DFT results

| Compound | Space group | Case | Method | Remark | Result |
|---|---|---|---|---|---|
| ordered Mg0.625Zn0.375O | Pm, monoclinic | - | SevenNet-0 (machine-learned potential) | - | ΔH_mix relative to ZnO (R3m) and MgO (R3m) -9.746 meV per atom |
| intermetallic TiNiCu2 | P4/nmm, tetragonal | - | EAM (force field) | doubtful: it relaxed to a cell whose proportions differ from the given one's by over 8% | elastic modulus C11 114.9 GPa; elastic modulus C12 117.6 GPa; elastic modulus C13 96.81 GPa; elastic modulus C33 119.8 GPa; elastic modulus C44 76.83 GPa |
| intermetallic HfCo6Zn5 | - | (010)-oriented film, approximately 12 Å thick, {110} in cubic notation, with mercury replacing the outermost zinc | HISS | - | theoretical bandgap energy 0.0 eV |
| Ba3Cu6Si2Ge | C2/m, monoclinic | - | MS1 | doubtful: it includes the strain energy of another functional's geometry | E_f -0.2 eV/atom |